Computed values

Calculations on CaTeF6 [Fm-3m] with HSE06 yield a cell volume per atom of 20 Å³ per atom.
With BLYP, we obtain for BaAu2Al3 [P6/mmm] an E_f of -0.6 eV/atom.
Calculations on MgCdV2O7 [C2] with evGW0@r2SCAN yield a calculated energy gap of 5.4 eV.
Calculations on NiNbAl2 [P4/mmm] with PET-OMat-S (machine-learned potential) yield an elastic constant C44 of 106.4 GPa, a Poisson's ratio (Hill) of 0.260, a longitudinal sound velocity v_l (polycrystalline) of 6.617 km s⁻¹, a S-wave velocity of the polycrystalline material of 3.771 km s⁻¹ and a Debye temperature from elastic constants of 510.1 K.
Calculations on RuAu3 [Cmmm] (fixed RuRh3 cell) with HSE06 (remark: without LO-TO splitting) yield a highest optical phonon frequency at Γ of 302 cm⁻¹.
With r2SCAN, we obtain for TaNb2Mo5 [I4/mmm] (-1.5% (001) biaxial strain) a calculated energy gap of 0.0 eV.
With HSE06, we obtain for CaPt3P [P4mm] a calculated energy gap of 0.0 eV. As measured, CaPt3P (antiperovskite-based tetragonal, P4/nmm) has a band gap of 0 eV (a metal, no gap).
With r2SCAN, we obtain for SrCO3 [R3m] (biaxially strained by -2.25% in the (11-20) plane, cell otherwise fixed) an E_strain of 6.939 meV/atom and a mean in-plane stress σ_∥ (positive = tensile) of -3.545 GPa.
With LDA, we obtain for Si2CGe [P63mc] a calculated energy gap of 0.0 eV.
With r2SCANh, we obtain for InGa3P3Sb [R3m] (+1% (0001) biaxial strain) a calculated direct band gap of 0.445 eV.
With PET-OMat-S (machine-learned potential), we obtain for AgBSe2 [C2/m] a Debye temperature from elastic constants of 195.1 K.
Calculations on Mg4RhCu [I422] with r2SCAN yield an a of 6.313 Å, a c-axis length of 5.398 Å, a ρ_calc of 4.070 g/cm3, a ⟨d_NN⟩ of 2.691 Å, a shortest Mg nearest-neighbour distance of 2.691 Å and a first-shell Mg bond distance (max.) of 3.493 Å.
With r2SCAN, we obtain for CdZn3Se2Te2 [Cm] a hole eff. mass (directional harmonic avg.) of 0.286 m_e.
With r2SCAN, we obtain for Sc4Au6CuAg [I4mm] an a of 4.981 Å, a c-axis length of 17.38 Å, a ρ_calc of 11.81 g/cm3 and a ⟨d_NN⟩ of 2.825 Å.
With optB88-vdW, we obtain for NbVCN [P-6m2] a net magnetization of 0.1 μ_B/atom.
With mBEEF, we obtain for Ga3AlAs4 [Amm2] an E_f of -0.5 eV/atom.